- Sn substituting for Ti at the (131) twin boundary in C54 TiSi2, 1.37 solute atoms per nm², with a the shortest axis and c the longest: RPBE (remark: not checked against measurements) ΔE_seg, most stable site, referenced to the like site in bulk TiSi2 (negative for binding) -0.49 eV
- third transition state in the aqueous cleavage of the Si-As bond of SiH2(OH)-AsH2 (a cluster model of arsenic-doped silicon) by OH⁻ with N(CH3)4⁺, 3 further explicit waters, etchant at 1 mol/L, its parts already together, associative path; at this point: H transfer: ωB97M-V/SMD//B3LYP-D4 IAO charge on the central Si atom 1.35 e, intrinsic atomic orbital (IAO) charge of the departing arsenic -0.44 e
- initially clean α-MoO3(010) surface after adsorption of 10.8 HCl molecules per nm², removal of one surface atom as H2O(g), surface area of 1.29 nm² per cell: RPBE//r2SCAN+rVV10 (remark: not checked against measurements; a rebuilt layer, which a real surface needn't reach; an upper bound; the slab may be too thin) E_rem, lowest value among the sites found, any ligands sourced from the surface 0.15 eV
- second intermediate state on the reaction path for Si–O bond rupture by HF in water-solvated Si(OH)F2-OSiH3 (cluster model for SiO2), 1 further explicit water, etchant at 1 mol/L, associative path; at this point: adduct: B3LYP-D4/C-PCM distance between the central Si and the leaving O 1.630 angstrom
- the reaction Si(CH3)3(OC(CH3)(CHC(CH3)(O)))* → Si(CH3)2(OC(CH3)(CHC(CH3)(O)))* + CH3* on Co(0001): RPBE//rev-vdW-DF2 (remark: not checked against measurements) reaction energy E_rxn, non-interacting separate adsorbates 0.16 eV
- β-Si3N4(0001) with 6.0 NH2 and 6.0 NH per nm², band of the symmetric Si-N stretch of NH bonded to two Si (mixed with the rock of CH3 bonded to Si; symmetric Si-C stretch of CH3 bonded to Si; one mode per cell) at the reacting site after the step N-H* + SiMe3Cl → N-SiMe2Cl* + CH4, 1.5 nm² cell: rev-vdW-DF2 (remark: not checked against measurements; the product may have lower forms; less sure, as it couples to atoms that were held) per-cell infrared absorption intensity for light polarized normal to the surface 5.7 km/mol
- luzonite Ga3AlAs4 in P-43m, P on Al's site, an ordered alloy: HSE06 hybrid DFT (remark: a charge may not be stable) (+2/+1) double donor level above the valence band 0.83 eV, (+2/+1) double donor level below the conduction band 0.84 eV, (+1/0) donor level above the valence band 1.00 eV, (+1/0) donor level below the conduction band 0.67 eV
- missing Si atom close to the Al2O3/Si(001) heterointerface, Si side of interface 1 (upper Si(001) face adjoining Al2O3), depth 8.6 Å, site with 4 Si neighbors: HSE06 hybrid DFT (remark: one site in one model; the defect moves or rebonds away from this site; this method missed its lab check; includes rebonding) vertical transition level relative to the Si valence band maximum, q = -1 → -2 1.36 eV, reorganisation energy released in charge state -2 after vertical charge transition from -1 0.31 eV, vertical transition level relative to the Si valence band maximum, q = -2 → -1 0.81 eV, reorganisation energy released in charge state -1 after vertical charge transition from -2 0.25 eV, ΔQ = (Σ m_i ΔR_i²)^½ between charge states -1 and -2 3.5 amu^½ Å
- SiO2 layer on the (110) surface of silicon, O atom (bonded to 2 Si at 1.61 to 1.63 Å with an angle of 160°; 3.5 Å from the defect's centre; 2.8 Å into the amorphous SiO2 from the interface) at a Si dangling bond (backed by two O and one Si) with added SH (charge 0; 2.1 Å into the amorphous SiO2 from the interface) in a stack: PBEsol ΔSCF on HSE06 geometries (remark: atoms' shifts narrowly missed their lab check; one small model of the interface) oxygen 1s binding energy minus its average over the interior of the amorphous SiO2 lacking the defect -0.06 eV, O 1s core-level shift in the initial-state approximation, relative to the average for atoms inside the amorphous SiO2 in the absence of the defect 0.20 eV, screening contribution to the O 1s binding-energy shift with respect to the average inside the a-SiO2 without the defect -0.26 eV
- α-cristobalite SiO2(101) with 4.9 single silanols per nm², band of the Si-O stretch of OH bonded to Si (2 modes per cell) at the reacting site before the step O-Ru(C5H5)* + H2O + H2O → O-Ru(OH)* + CpH + H2O (earlier: RuCp2 binds at O-H and loses Cp as CpH), 1.6 nm² cell: DFT (PBEsol) (remark: not checked against measurements; rough, from few k-points) I_IR per cell (in-plane, x + y) 360 km/mol
- bixbyite In2O3 in Ia-3, N(O), μ_tot(q = +2) = 1 μB, μ_tot(q = +1) = 0 μB: DD-r2SCAN (remark: one charge is never the lowest (negative U); the host also self-traps holes; such values missed their lab check) vertical emission energy for radiative hole capture at charge state +1 0.77 eV, vertical photoionization energy for hole emission from charge state +2 3.50 eV
- ordered Hf0.5Zr0.5O2 in Pc, (Al(Hf) + Y(Hf)) complex, polar orthorhombic phase, Hf and Zr in alternate (001) planes, charge -1, spin 1/2, about C1 symmetry, nucleus: O with 1 Al at 1.99 Å, 1 Hf at 2.06 Å, 1 Zr at 2.21 Å and 1 O at 2.29 Å, 2.29 Å from the atom with the most spin: HSE06 hybrid DFT (remark: this charge is never the stable one) ¹⁷O principal hyperfine coupling constant (smallest in magnitude) -10.5 MHz, ¹⁷O principal hyperfine coupling constant (middle by magnitude) -11.4 MHz, ¹⁷O A-tensor eigenvalue of largest magnitude -134 MHz, core-polarization contribution to the ¹⁷O isotropic hyperfine coupling constant 34.9 MHz
- borosilicate glass (Si30B8O72 model, Si:B = 15:4), reaction B-O + HCl → B-Cl + H-O of one molecule with one B-O bond, for one 1.37 Å bond taken as typical, with O (linking 1 B and 1 Si at 131°) displaced from the attacked B (3-fold coordinated by O): r2SCAN+rVV10 (remark: this method missed its lab check on reaction energies; the glass is a bond-switching model) change in Gibbs free energy on reaction at 1 bar per gaseous species and 25 °C 1.06 eV, change in Gibbs free energy on reaction at 1 bar per gaseous species and 400 °C 1.62 eV, change in Gibbs free energy on reaction at 1 bar per gaseous species and 900 °C 2.34 eV
- the transition state in the aqueous cleavage of the Al-Sb bond of AlCl2(H2O)-SbH2 (a cluster model of AlSb) by acid hydrolysis with H3O⁺, 3 further explicit waters, etchant at 1 mol/L, hydrolysis; at this point: Al-Sb breaks and H transfer: ωB97M-V/SMD//B3LYP-D4 Wiberg bond order (WBO) of the aluminum–antimony bond to the leaving group 0.66, IAO charge on the central Al atom 1.01 e, intrinsic atomic orbital (IAO) charge of the departing antimony 0.13 e
- fluorinated monoclinic HfO2(-111), with 18.3 F per nm², ligand transfer F* + Al(CH3)3 → CH3* + AlF(CH3)2, which hands CH3 to a top Hf atom (originally bonded to 5 F and 3 O; already with 1 CH3 in place of as many F), 1.31 nm² cell: rev-vdW-DF2//r2SCAN+rVV10 (remark: not checked against measurements; a surface atom is also pulled from its site; the starting surface has a lower form; the surface is metastable, as it has a lower form) energy change from the separated reactants to the products as adsorbed, desorption not included -1.44 eV
- amorphous multicomponent oxide with In, Ga and Zn cations in a mole ratio of 2:1:1, O atom (bonded to 3 In and 1 Ga; 3.68 Å from the defect) at an O vacancy holding one H (charge -1; as H on metal; the missing O was bonded to 3 In and 1 Zn; nearest metals Zn at 1.7 Å, In at 1.9 Å, In at 2.0 Å, In at 2.4 Å and Ga at 3.7 Å): HSE06 on r2SCAN geometries (remark: such values missed their lab check; a learned potential made the glass; it may ionize in a larger cell; metals trap two of the electrons, and in HSE06 such forms are almost never as stable as charge +1) ¹⁷O quadrupolar coupling constant C_Q -1.97 MHz
- (100)-oriented Si0.5Ge0.5 in the 2×1 dimer reconstruction with one chemisorbed Cl at every dimer atom, C atom (in CH3AlCl; bonded to 3 H and Al) of reacted AlMe2Cl (split into CH3AlCl2 (with Cl from the slab, on Cl) and CH3 (on Si)), surface concentration Γ = 0.82 nm⁻²: r2SCAN ΔSCF on r2SCAN+rVV10 geometries (remark: not checked against measurements; one random arrangement of the alloy; other products may be lower) C 1s core-level shift with respect to C bound to 3 H and Al in gaseous dimethylaluminum chloride -1.26 eV, initial-state effect on the C 1s BE shift relative to the C atom bonded to 3 H and Al in AlMe2Cl vapor 0.08 eV, screening (final-state) component of the C 1s XPS shift relative to C bonded to 3 H and Al in free Me2AlCl molecules -1.34 eV
- AlN(10-10) with adsorbed OH (one per top Al) and H (one per top N), reaction O-H* + WF6 → O-WF5* + HF (first ligand exchange), A = 0.93 nm² per surface cell: HSE06-D3(BJ)//r2SCAN+rVV10 (remark: not checked against measurements) reaction energy ΔE, separated reactants → separated products -0.69 eV, E_rxn with the gaseous product still adsorbed, relative to the separated reactants -1.35 eV, energy of desorption of the gaseous product 0.66 eV
- clean diamond (001) 2x1, neutral Sn atom on C's site, A = 1.01 nm² per surface cell: r2SCAN+rVV10 (remark: this method missed its lab check; a structure isn't fully relaxed; includes a rearrangement of the surface; its electronic state is in doubt) E(top layer) − E(layer 9) -13.02 eV
- InGaZnO4 in P2/m, (V(In) + H(i)) complex, ordered-cation cell, In site, coordination number 6 (O), d_avg = 2.19 Å, M = 2 μB (q = +2), M = 1 μB (q = +1): DD-r2SCAN (remark: the same atoms are lower as another defect) ΔQ in the one-dimensional configuration coordinate diagram (+2/+1) 8.89 amu^½ Å, max. atomic displacement, +2/+1 1.46 angstrom
- PH3 on Si-terminated hexagonal MoSi2(10-11): RPBE//rev-vdW-DF2 (remark: the same calculation in rev-vdW-DF2 missed its lab check) energy of adsorption (negative = exothermic) -0.44 eV
- Si dangling bond (backed by three O) with added H near the interface of SiO2 on Si0.5Ge0.5(001) strained to Si, in the amorphous SiO2, 3.2 Å away from interface 2: HSE06 hybrid DFT (remark: one site in one model; a lower structure may be missing; this method missed its lab check) H passivation (binding) energy vs. interstitial H at 5.4 Å depth in amorphous SiO2, E_F − E_V = 0 in Si0.5Ge0.5, positive if bound 3.24 eV, H passivation (binding) energy vs. interstitial H at 5.4 Å depth in amorphous SiO2, E_F − E_V = E_g/2 in Si0.5Ge0.5, positive if bound 3.61 eV, binding energy of H relative to an interstitial H 5.4 Å into the amorphous SiO2, E_F at the conduction-band minimum of Si0.5Ge0.5 (positive = bound) 3.49 eV
- clean bixbyite Y2O3(111) surface, etch step *Y + *OH + HBr(g) → *Y-Br + H2O(g) (HBr turning OH into H2O; once the site has reacted with 1 HBr), simulation cell of 1.94 nm²: r2SCAN+rVV10 ΔZPE‡ (relative to the adsorbed state) -0.02 eV, zero-point correction to the barrier measured from the separated reactants 0.02 eV, ZPE(adsorbed reactant state) − ZPE(separated reactants) 0.03 eV, ZPVE term in ΔE_r (sep. reactants → sep. products) 0.07 eV
- the reaction (CH3)2NNH2* → CH3N(CH2)NH2* + H* on Rh(111) precovered with 9.9 F per nm², 1.01 nm² cell: harmonic transition-state theory on RPBE//rev-vdW-DF2 (remark: any barrier to entering the layer is left out; may be too fast, as any rise to the separated fragments isn't counted) log10 of the reactive sticking probability at 300 °C, assuming no blocking by the layer 0.0